Simulation summary

PBEsol run on Zn substitution for Al at the (101)[010] symmetric tilt GB in CuAl2 (θ phase), one solute atom per 0.92 nm² (remark: not checked against measurements; a lower structure of the clean boundary exists) finished: E_seg at the most stable segregation site, relative to a substitutional site in bulk CuAl2 (negative if bound) = -0.23 eV
r2SCAN run on Cu substituting for Al at the coincidence interface of Al-terminated θ-CuAl2(001) with O-terminated α-quartz SiO2(0001), substituting for Al 1.7 Å from the interface plane, one antisite atom per 1.08 nm², matched at 3:5 surface cells, rotated by 15°, SiO2 strained by 3.5% and -0.4% (remark: not checked against measurements; an idealized interface, with no sites tried inside the SiO2; the partner has distorted; a lower structure may exist) finished: segregation energy from substitutional solution in the CuAl2 bulk (negative when the solute is bound) = -0.27 eV